DFT results

[DD-RSH-CAM with spin-orbit coupling] LaMoN3 (#33): calculated bandgap energy = 2.35 eV
[r²SCAN] Li3MnC (#129): site magnetic moment (max.) = 1.95 Bohr magnetons, saturation magnetisation μ_0M_s = 0.37 T, absolute DOS spin polarization at E_F = 42 %, energy of the lowest non-ferromagnetic order relative to the ferromagnetic state = 6 meV per magnetic atom
[r²SCAN] BaOsO3 (#194): bulk modulus B_0 = 141 GPa
[r2SCAN+rVV10] (211) CdIn2SnBi4 surface (#121): E_surf = 0.51 J m-2